Computed values

Al2 C1 O1 in Pna2₁, #33 was studied in r2SCAN meta-GGA, where its total magnetic moment per atom equals 0.0 μB/atom. Within rev-vdW-DF2, PbFCl-type CaBrF in P4/nmm, #129 is found to have a total magnetic moment per atom of 0.0 μB/atom. F2 Fe1 Na1 O1 in Pna2₁, #33 was studied in r2SCAN+U, where its total magnetic moment per atom equals 0.0 μB/atom. Within r2SCAN meta-GGA, B1 C2 Lu2 Ni1 in P4/nmm, #129 is found to have a total magnetic moment per atom of 0.0 μB/atom.